First-principles data

Formula; System; Functional; Remark; Result
hydroxylated hexagonal La₂O₃(0001) with a surface OH concentration of 10.0 × 10¹⁴ cm⁻²; "C atom (in C6H6N; bonded to H and 2 C; one of 5 alike) of the adsorbed product of the step OH* + aniline → NHPh* + H2O, coverage 0.83 per nm²"; r2SCAN ΔSCF on r2SCAN+rVV10 geometries; "not checked against measurements; one of several forms of this termination; the surface is metastable, as it has a lower form; the product may have lower forms"; initial-state part of the C 1s shift (relative to C bonded to H and 2 C in gaseous aniline, C-C 1.39 to 1.40 Å) -0.61 eV
α-cristobalite SiO₂(101) slab terminated by 4.9 single Si–OH groups per nm² of surface; "etch step (*O)SiF3 + HCl(g) + H2O(g) → *OH + H2O(g) + SiClF3(g) (HCl breaking the last Si-O back bond, with H2O as the proton's relay; once the site has reacted with 2 HF), 1.63 nm² cell"; RPBE//r2SCAN+rVV10; not checked against measurements; "ΣE(isolated products) − ΣE(isolated reactants) 0.10 eV; ΔE_rxn (separated reactants → separated products, best site found) -0.05 eV; E(adsorbed products) − E(separated reactants) 0.06 eV; desorption energy E_des of both gas-phase products 0.04 eV"
gaseous Hf(CH2SiH2CH2SiH2(cyclo[CHCHCHCHC(CH3)]))(CH3O)(MeCp)(CH3); -; ωB97X-D3(BJ); -; net dipole moment 1.94 D
gas-phase ion-pair formation e⁻ + PhNMe2 → Ph⁻ + NMe2⁺ (rearranged) + e⁻; parent molecule: N,N-dimethylaniline; CCSD(T)//ωB97X-D3(BJ); not checked against measurements; thermodynamic threshold energy at 0 K 8.62 eV